Calculations on the (110) face of LaYRhCu intermetallic (F-43m, cubic) (7.4 Å film) with r2SCAN+SOC yield a calculated electronic band gap of 0.0 eV. With DFT (r2SCAN), we obtain for the (100) surface of In5P3Sb2 (C2) (4.8 Å film) a calculated electronic band gap of 0.0 eV. Calculations on a (11-20) thin film of Ni3GeSi (about 8 Å thick (on the ordered crystal's own axes), with Ti for the outermost Ge) with DFT (PBEsol) yield a calculated electronic band gap of 0.0 eV. With HSE06+D3(BJ), we obtain for SnCu2GeO6 (Pmm2, orthorhombic) a calculated electronic band gap of 0.0 eV. Calculations on the (100) face of BaSrMg2Bi4 intermetallic (I4mm, tetragonal) (11.6 Å film) with SOGGA yield a calculated electronic band gap of 0.0 eV. Calculations on Cs2PtBi2 intermetallic (Cmcm, orthorhombic) with hybrid DFT (HSE06) yield a calculated electronic band gap of 1.0 eV. Calculations on the (0001) face of Ta3Mo4 intermetallic (R-3m, rhombohedral) (6.5 Å film) with DFT (r2SCAN) yield a calculated electronic band gap of 0.0 eV. Calculations on a (110) thin film of LaCoPdP2 (lanthanum cobalt palladium phosphide) (about 8 Å thick ({100} on the underlying tetragonal axes), with Ni for the outermost Co) with DFT (PBEsol) yield a calculated electronic band gap of 0.0 eV. With DFT (r2SCAN), we obtain for the TaSi2C3(11-20) surface (P3m1, trigonal) (5.6 Å film) a calculated electronic band gap of 0.0 eV. With hybrid DFT (HSE06), we obtain for a (100) thin film of RuRh8 intermetallic (about 8 Å thick ({110} on the underlying cubic axes), with Au for the outermost Rh) a calculated electronic band gap of 0.0 eV. With HISS, we obtain for the (110) surface of MoIr2Al (P4/mmm) (6.0 Å film) a calculated electronic band gap of 0.0 eV. With hybrid DFT (HSE06), we obtain for the (010) face of Bi2O3 (bismuth oxide) (Pbcn, orthorhombic) (10.4 Å film) a calculated electronic band gap of 3.5 eV. Measurements on bulk Bi2O3 (cubic) find a band gap of 2.9 eV (300 K, approximate). Calculations on the (110) face of V2RhPt3 intermetallic (Pmm2, orthorhombic) (8.7 Å film) with hybrid DFT (HSE06) yield a calculated electronic band gap of 0.0 eV. With r2SCAN+rVV10+SOC, we obtain for the (10-10) surface of BaY3Ru (P63/mmc) (20.2 Å film) a calculated electronic band gap of 0.0 eV. With hybrid DFT (HSE06), we obtain for the (11-20) face of Mg2Pd4In3 intermetallic (P-3m1, trigonal) (6.8 Å film) a calculated electronic band gap of 0.0 eV. Calculations on the (110) face of MnFe2Ni intermetallic (P4mm, tetragonal) (3.4 Å film) with HISS yield a calculated electronic band gap of 0.0 eV. Calculations on ZnYPS (R-3m, rhombohedral) with HISS yield a calculated electronic band gap of 2.1 eV. Calculations on VS2 (vanadium disulfide) (Cmce, orthorhombic) with mBEEF yield a calculated electronic band gap of 0.0 eV. Calculations on a (100) thin film of AgLaAsF (about 8 Å thick (on the ordered crystal's own axes)) with HISS yield a calculated electronic band gap of 0.5 eV. With hybrid DFT (HSE06), we obtain for a (110) film of TiNbVIr (about 13 Å thick, with Pt for the outermost Ir) a calculated electronic band gap of 0.0 eV. With HISS, we obtain for ZrHf4C2N3 (I4mm, tetragonal) a calculated electronic band gap of 0.0 eV. Calculations on the (100) surface of YCo4Sn2Ge4 (I-42m) (9.8 Å film) with hybrid DFT (HSE06) yield a calculated electronic band gap of 0.0 eV. With hybrid DFT (HSE06), we obtain for the (11-20) face of RuCo2Ni intermetallic (P-6m2, hexagonal) (3.8 Å film) a calculated electronic band gap of 0.0 eV. Calculations on the Hg3S2Te(010) surface (Cc, monoclinic) (19.4 Å film) with HSEsol yield a calculated electronic band gap of 0.7 eV. Calculations on the (101) face of Zr5Te4 (zirconium telluride) (I4/m, tetragonal) (3.6 Å film) with DFT (PBEsol) yield a calculated electronic band gap of 0.0 eV. Calculations on the (11-20) surface of InAu2Sb (R-3m) (6.3 Å film) with HISS yield a calculated electronic band gap of 0.0 eV. With hybrid DFT (HSE06), we obtain for BaCaAu2 (P4/mmm) a calculated electronic band gap of 0.0 eV. With DFT (r2SCAN), we obtain for HgCdZn3SeTe4 (Pm, monoclinic) a calculated electronic band gap of 0.4 eV. With hybrid DFT (HSE06), we obtain for the (10-11) face of Pt2Cu intermetallic (R-3m, rhombohedral) (11.6 Å film) a calculated electronic band gap of 0.0 eV. Calculations on VNi2Ga intermetallic (I4/mmm, tetragonal) with hybrid DFT (HSE06) yield a calculated electronic band gap of 0.0 eV. Calculations on La3CuO6 (lanthanum copper oxide) (P2/m, monoclinic) with hybrid DFT (HSE06) yield a calculated electronic band gap of 2.4 eV. With hybrid DFT (HSE06), we obtain for Cu2NbVO6 (R3) a calculated electronic band gap of 1.9 eV.